Calculated properties

Task: estimate the DFT (PBEsol) result for adsorbed atomic N on the (111) surface of Co in Fm-3m (unreconstructed, with the B step (close-packed, with a triangular microfacet), on the vicinal (332) surface with terraces 11.3 Å wide, one N per 7.3 Å of step, with N at the step, bonded to 1 Co of the terrace, 1 Co of the step's edge and 2 Co of the step's foot).
Answer: magnetic moment on the N atom 0.1 μ_B